cubic IrPd3 [Pm-3m, No. 221] | HSE06 | enthalpy of formation 0.14 eV/atom
trigonal Zr2TiCN2 [P3m1, No. 156] | TPSS (remark: doubtful: it includes the strain energy of another functional's geometry) | enthalpy of formation -1.56 eV/atom
orthorhombic BaCuZn2 [Cmcm, No. 63] | PET-OMat-S (machine-learned potential) | enthalpy of formation -0.17 eV/atom
FeTi2Si2 [Immm] | r2SCAN | enthalpy of formation -0.61 eV/atom
orthorhombic InAl3P3As [Pmm2, No. 25] | MS2 | enthalpy of formation -0.57 eV/atom
orthorhombic NiAgCuAl [Pmmm, No. 47] | OFR2 | enthalpy of formation -0.14 eV/atom
tetragonal TaPd6Al [P4/mmm, No. 123] | SG4 | enthalpy of formation -0.62 eV/atom
AgNaZn3O4 [Cm] | r2SCAN | enthalpy of formation -1.30 eV/atom
MnIn [P4/mmm] | HSE06 | enthalpy of formation -0.02 eV/atom
hexagonal BaBi [P-6m2, No. 187] | LDA | enthalpy of formation -0.90 eV/atom
orthorhombic Zr2Nb2AlGa [Imma, No. 74] | r2SCAN | enthalpy of formation -0.42 eV/atom
hexagonal TiPt6Ge6 [P6/mmm, No. 191] | PET-OMat-S (machine-learned potential) | enthalpy of formation -0.24 eV/atom